N3 Ni1 Y4 (space group No. 63) | r2SCAN | V/N: 16 Å^3/atom
O7 Pb2 Pt2 (space group No. 227) | r2SCAN | density: 10.87 g/cm3 | atomization energy per atom: 4.24 eV/atom | DOS at the Fermi level: 0.59 per eV per atom
Ga6 S17 Se6 Te5 W11 (space group No. 143) | r2SCAN+rVV10 | density: 7.04 g/cm3 | formation energy with respect to competing phases: 59 meV per atom | atomization energy per atom: 4.92 eV/atom
Ge1 O3 Sr1 (space group No. 15), temperature: 300 | Boltzmann equation in PET-MAD, on a structure that the potential relaxed and DFT didn't | wave-like tunneling fraction of κ$_{L}$ at 300 K from the Boltzmann transport equation with a machine learning potential: 19.18 % | MLIP-BTE ratio of four-phonon to total scattering for heat-conducting modes at T = 300 K: 7.3 % | phonon MFP at 50% of cumulative κ$_{L}$ at 300 K from the Boltzmann transport equation with an MLIP: 23.5 nm | κ$_{lat}$ (a axis, 300 K, MLIP-BTE): 1.79 W/(m K) | lattice thermal conductivity κ$_{b}$ at 300 K from BTE calculations with an ML potential: 1.84 W/(m K) | MLIP-based BTE lattice thermal conductivity along c at 300 K: 2.23 W/(m K)
ordered Mg$_{0.25}$Zn$_{0.75}$O (space group No. 186) | r2SCAN | shear modulus G: 44 GPa | modulus of elasticity: 120 GPa
Al5 Ti3 Zn4 (space group No. 47) | r2SCAN | V/N: 15 Å^3/atom
K1 Na8 O3 S9 V3 (space group No. 9) | PBEsol | formation energy per atom: -1.4 eV/atom
MgHg3Te4 (space group I-42m) | HSE06 | computed E$_{g}$^dir: 0.80 eV
BaCaPCl (space group R3m), (10-14) surface | r2SCAN | surface energy σ: 0.4 J/m2
Al2 Mg1 Te4 (101) (space group No. 82) | r2SCAN+rVV10 | surface energy σ: 0.6 J/m2
Cu1 S3 Tm1 Zn1 (space group No. 2) | r2SCAN+rVV10 | density: 5.47 g/cm3 | formation energy with respect to competing phases: 119 meV per atom
Rh2 W1 (space group No. 63) | r2SCAN | ρ$_{0λ}$: 9.6 10⁻¹⁶ Ω m² | best-axis ρλ product: 6.5 10⁻¹⁶ Ω m² | ρ$_{0λ}$ along the worst transport axis: 13.0 10⁻¹⁶ Ω m² | current spin polarization P (majority minus minority): 0.00 %